Bi$_5$Sb$_7$, slab model of the (010) surface, about 13 Å thick ({11-20} on the underlying hexagonal axes), with Sn for the outermost Sb by BEEF-vdW => theoretical electronic band gap 0.00 eV
CaAl$_2$O$_4$ (monocalcium aluminate) (#11), aluminum-site tin (site 1 of 2), 1 in 8 by r²SCAN => ΔE$_{sub}$ 6.75 eV
Ti2NbCN2 (I4mm), (110) surface, 4.3 Å film by PBEsol+DMFT => theoretical electronic band gap 0.00 eV
CoNi$_4$ (#87) by r2SCAN+SOC => magnetization M 0.94 μB per atom